SrSc2S4 (space group Cmcm) / r²SCAN / magnetic moment per atom 0.00 μ_B/atom
Li2CaZr2N4 (space group R-3m) / r²SCAN / magnetic moment per atom 0.00 μ_B/atom
CaZr4O4 (space group P2/m) / r²SCAN (remark: the magnetic order is undecided) / magnetic moment per atom 0.11 μ_B/atom
Nb3Ir5 (space group Amm2) / r²SCAN / magnetic moment per atom 0.00 μ_B/atom
Ca4MgS5 (space group R-3m) / HSE06 / magnetic moment per atom 0.00 μ_B/atom
Mg2SeS (space group I-42d) / r²SCAN / magnetic moment per atom 0.00 μ_B/atom
Te4S2O13 (space group Pm) / r2SCAN+D4 / magnetic moment per atom 0.00 μ_B/atom
Ni8CrNb15O48 (space group P1) / r2SCAN+U (remark: the magnetic order is undecided) / magnetic moment per atom 0.12 μ_B/atom